Simulation summary

Task: estimate the PBEsol ΔSCF on r2SCAN+rVV10 geometries result for a surface C atom (bonded to 3 C, and to O of the adsorbate; 0.1 Å above the adsorbate-free surface's top heavy atom; one of 2 alike) beside reacted acetic acid (split into C2H3O2 (on C) and H (on C)) on bare diamond(100) with an (2×1) reconstruction of symmetric dimers (coverage 0.99 per nm²) (remark: other products may be lower).
Answer: BE(C 1s) relative to E_vac of the surface prior to adsorption (single-line experimental calibration) 291.75 eV and E_B(C 1s) − E_B(substrate C 1s) 0.69 eV

Q: What does r2SCAN+rVV10//rev-vdW-DF2 give for SiH2 adsorbed on Ru/Si-terminated CsCl-type RuSi(110) precovered with 15.4 F per nm² (0.97 nm² cell) (remark: the same calculation in rev-vdW-DF2 missed its lab check on clean surfaces; the surface itself rearranges; the layer rearranges into a lower form than its reference; the search may have missed a lower arrangement of the layer; may include a further rebuilding of the surface; the layer is metastable)?
A: The reaction energy of formation from gaseous SiH4 and gaseous H2 is 0.08 eV and the shift in adsorption energy vs. the clean surface (positive if weaker) is 0.89 eV.

Task: estimate the r2SCAN on HSE06 geometries result for substitutional lanthanum on the hafnium site neighboring substitutional zirconium on the hafnium site (LaHf–ZrHf) in baddeleyite-type hafnium oxide (charge +2, spin 3/2, about C1 symmetry, nucleus: O with 1 Zr at 2.05 Å, 1 Hf at 2.22 Å, 1 O at 2.31 Å and 1 La at 2.36 Å, 5.96 Å from the atom with the most spin).
Answer: nuclear quadrupole coupling constant of ¹⁷O -7.93 MHz and Voronoi atomic spin population ρ 0.469 electrons

Q: What does PBE0-D3(BJ)//ωB97X-D3(BJ) give for the gas-phase protolysis Ti(N(CH3)2)2Cl2 + N2H4 → Ti(N(CH3)2)2(NH2NH)Cl + HCl (remark: the same calculation in ωB97M-V missed its lab check on transition metals' reaction enthalpies)?
A: The enthalpy of reaction at 298 K is 58.8 kJ mol⁻¹.

Q: What does PBEsol on HSE06 geometries give for substitutional silver on the hafnium site (AgHf) in HZO [Pc] (polar orthorhombic phase, Hf and Zr in alternate (001) planes, charge +1, spin 1, about C1 symmetry, nucleus: O with 2 Zr at 2.10 to 2.11 Å, 1 O at 2.19 Å and 1 Hf at 2.67 Å, 4.67 Å from the atom with the most spin) (remark: a lower, rearranged state exists)?
A: The ¹⁷O isotropic hyperfine coupling constant is -13.6 MHz, the anisotropic ¹⁷O hyperfine coupling constant b (A∥ = a + 2b) is -37.1 MHz, the nuclear quadrupole coupling constant of ¹⁷O is -7.74 MHz and the Voronoi atomic spin population ρ is 0.474 electrons.

Q: What does CCSD(T)//ωB97X-D3(BJ) give for the homogeneous gas reaction in which SiHCl3 and SiH4 swap ligands to yield SiH2Cl2 and SiH3Cl (remark: not checked against measurements)?
A: The enthalpy of reaction at 298 K is 7.1 kJ mol⁻¹.

Q: What does B3LYP-D4/C-PCM give for the GeF3-OSi(OH)3 + HF2⁻ reaction in water (Ge–O bond breaking, Ge silicate cluster model) (3 further explicit waters, etchant at 1 mol/L, associative path) (remark: this method missed its lab check)?
A: The G(top) − G(bottom) at 25 °C for the two points that set the ωB97M-V barrier is 37.4 kJ mol⁻¹.

Q: What does r²SCAN give for an In atom (bonded to 6 O at 2.08 to 2.33 Å) in indium zinc oxide (amorphous, 1 In per 2 Zn) (defect-free, quenched sample 7) (remark: such values missed their lab check, which had only other elements; a learned potential made the glass)?
A: The ¹¹⁵In quadrupole coupling C_Q (eQV_zz/h) is 274 MHz and the EFG asymmetry parameter η is 0.49.

Task: estimate the HSE result for S on Ge's site in diamond-cubic Ge [Fd-3m] (in its lowest form at each charge).
Answer: relaxation volume (charge state +1, electron reservoir at the VBM) 5.2 Å³, relaxation volume of the defect with charge +1, electron chemical potential at the CBM 13.4 Å³, rate of change of the formation energy with equibiaxial tensile strain in (001), charge +1, Fermi level at the top of the valence band -31 meV/% and strain coefficient of the formation energy for uniaxial stress along [110], tension positive, charge state q = +1, E_F = VBM -15 meV/%

Q: What does r2SCAN+rVV10 on rev-vdW-DF2 geometries give for an ordered monolayer of the carboxylic acid C13H23F3O2 (R-COOH → RCOO* + H*, R = 12,12,12-trifluorododecyl, H* on a surface anion) on bare AlN(10-10) (remark: not checked against measurements; a small difference, which magnifies errors)?
A: The grafting energy per additional molecule between grafting densities of 2.59 and 3.24 nm⁻² (negative = favourable) is -6.1 eV and the grafting energy per additional molecule between grafting densities of 3.24 and 4.32 nm⁻² (negative = favourable) is -3.3 eV.

Task: estimate the harmonic transition-state theory on optB88-vdW//rev-vdW-DF2 result for the reaction Ru(EtCp)2* → Ru(cyclo[C(CHCH3)CHCHCHCH])(EtCp)* + H* on Al-terminated RuAl(100) precovered with 1.9 CH3CH(CH2)CH3 per nm² (1.61 nm² cell) (remark: the same calculation in rev-vdW-DF2 missed its lab check on clean surfaces' barriers; any barrier to entering the layer is left out; may be too fast, as any rise to the separated fragments isn't counted).
Answer: log10 of the reactive sticking coefficient at 300 °C, neglecting site blocking by the layer -3.7

Task: estimate the HSE06//r2SCAN+rVV10 result for initially bare hexagonal La2O3(0001), after replacing 0.8 O per nm² by 2 Br each (1.20 nm² cell).
Answer: ΔE_vac vs. the unmodified surface (referenced to the potential deep in the slab) 0.82 eV

Q: What does r2SCAN+rVV10 give for the ligand transfer F* + Al(CH3)2(OCH3) → OCH3* + AlF(CH3)2, which hands OCH3 to a top Zn atom (originally bonded to 4 F and 1 O) on fluorinated wz-ZnO(10-10), 11.9 F nm⁻² (1.34 nm² cell) (remark: other bonds change too; the surface is metastable, as it has a lower form)?
A: The reaction ZPE change, ΔZPE_rxn (separated products minus separated reactants) is -0.01 eV.

Q: What does harmonic transition-state theory on RPBE//rev-vdW-DF2 give for the reaction Rh(EtCp)(chd)* → Rh(chd)* + (EtCp)* on Rh(211) (chd: 1,3-cyclohexadiene) (remark: an adsorbate's ring lies on the surface, and has nearly left its metal; DFT didn't follow the whole path; the saddle is mainly another motion than the bond's breaking)?
A: The log₁₀ of the forward rate constant k_f (s⁻¹) at 200 °C is 12.6, the log₁₀ of the forward rate constant k_f (s⁻¹) at 300 °C is 12.7 and the log₁₀ of the forward rate constant k_f (s⁻¹) at 400 °C is 12.8.

Task: estimate the optB88-vdW//rev-vdW-DF2 result for adsorbed Si3H8 splitting into adsorbed SiH3SiH2 and adsorbed SiH3 on the Si-terminated (10-12) facet of TaSi2, precovered with 7.9 CH3 nm⁻² (1.53 nm² cell) (remark: the same calculation in rev-vdW-DF2 missed its lab check on clean surfaces' barriers; the layer has a lower arrangement that the search missed; the surface itself rearranges; counts from the reactant's rearranged layer; the top may be too high, as its layer is in a higher form than the reactant's; any barrier to entering the layer is left out; further bonds break past the saddle).
Answer: transition-state energy referenced to the vapor-phase reactant 0.76 eV

Q: What does r2SCAN+rVV10//rev-vdW-DF2 give for the decomposition of adsorbed Ni(cyclo[C(CHCH3)CHCHCHCH]) to an adsorbed nickel atom and adsorbed cyclo[C(CHCH3)CHCHCHCH] on the aluminum-terminated (10-11) surface of Ni2Al3 (remark: this method puts whole depositions too far uphill)?
A: The reaction energy with each species adsorbed separately is 0.89 eV.